DFT results

Calculations on HfPtNi4 [F-43m] with PBEsol yield a lattice parameter along the a axis of 6.675 Å.

With r2SCAN, we obtain for NbPd7 [I4/mmm] a lattice parameter along the a axis of 3.952 Å, a lattice parameter c of 15.49 Å, a density of 11.50 g/cm^3, an average nearest-neighbor distance ⟨dNN⟩ of 2.742 Å and a minimum distance between any two atoms of 2.726 Å.

Calculations on monoclinic AlAu₂Pd₃ [No. 12] with r2SCAN yield a lattice parameter along the a axis of 4.172 Å, a b-axis lattice constant of 12.54 Å and a lattice parameter c of 7.121 Å.

With r2SCAN, we obtain for the point defect Pt_Ru (4-fold site) in hexagonal Ru₆MgAs₄ [No. 187] (1 in 18) a lattice parameter along the a axis of 7.219 Å, a lattice parameter c of 3.690 Å, an average bond length at the dopant site (4 nearest neighbors) of 2.541 Å and a relative change in mean atomic volume of 0.521 %.